Q: What does PBE0-D3(BJ)//ωB97X-D3(BJ) give for the gas-phase dissociative electron attachment e⁻ + HfClBr3 → HfClBr2⁻ + Br (remark: not checked against measurements)?
A: The Eth (thermochemical, 0 K) is 3.29 eV.

Q: What does B2GP-PLYP-D3(BJ)//ωB97X-D3(BJ) give for the dissociation of gas-phase AlCl3(NH3) on electron capture into neutral Cl and a loose fragment complex of overall formula AlCl2(NH3)⁻ (remark: not checked against measurements)?
A: The Eth (thermochemical, 0 K) is 3.99 eV.